With ωB97X-D3(BJ), we obtain for the product complex for the gas-phase ligand-exchange reaction IrH3F3 + AlH3 → IrH4F2 + AlH2F (quartet) a Al-F distance (bond that the reaction forms) of 1.66 Å and a Al-F Mayer bond order (bond that the reaction forms) of 1.09.